DFT results

silicon (Si), substitutional tin dopant neighboring a substitutional indium dopant (SnSi–InSi), charge 0, spin 1/2, about C3v symmetry, nucleus: Si with 3 Si at 2.33 to 2.35 Å and 1 In at 2.51 Å, 4.14 Å from the atom with the most spin, mean of 3 alike by HSE06 hybrid DFT -> net spin on the atom (in its Voronoi cell) 0.029 electrons, net p spin on the atom (in its PAW sphere) 0.010 electrons, net d spin on the atom (in its PAW sphere) 0.002 electrons
4H-silicon carbide (P6₃mc), carbon vacancy defect neighboring an arsenic substitutional on silicon (VC–AsSi), 4H polytype, charge +2, spin 1/2, on the hexagonal site of C and the hexagonal site of Si, about C3v symmetry, nucleus: C with 4 Si at 1.88 to 1.89 Å, 4.78 Å from the atom with the most spin, mean of 3 alike by r2SCAN on HSE06 geometries -> net spin on the atom (in its Voronoi cell) 0.012 electrons
hafnium oxide (HfO₂) (Pca2₁), hydrogen interstitial neighboring a hydrogen interstitial (Hᵢ–Hᵢ), charge +1, spin 1/2, about C1 symmetry, nucleus: Hf with 7 O at 2.13 to 2.21 Å and 1 H at 2.45 Å, 2.59 Å from the atom with the most spin by r2SCAN on HSE06 geometries (remark: this charge is never the stable one; the electron may be partly the host's own) -> net spin on the atom (in its Voronoi cell) 0.196 electrons